In2Ga2P3As in Pm by DFT-PBEsol (remark: doubtful: the gap is so narrow that the bands may be inverted) -> hole mass (harmonic mean over directions) 0.093 m_e
ZnCd3Se2Te2 in Cm, No. 8, uniaxial strain ∥ [001]: -1% by DFT (LDA) -> hole mass (harmonic mean over directions) 0.124 m_e, energy relative to the unstrained cell 0.444 meV/atom, uniaxial stress, positive in tension -0.488 GPa
ordered W0.75Mo0.25O3 in I4mm, No. 107, (001)-plane biaxial strain: +2.4%, cell clamped out of plane by DFT-PBEsol (remark: doubtful: the gap is so narrow that the bands may be inverted) -> hole mass (harmonic mean over directions) 1.735 m_e
Sc3InN4 in R-3m, -3% uniaxial strain along [0001] by DFT-PBEsol -> hole mass (harmonic mean over directions) 0.568 m_e, energy relative to the unstrained cell 11.73 meV/atom, uniaxial stress, positive in tension -10.56 GPa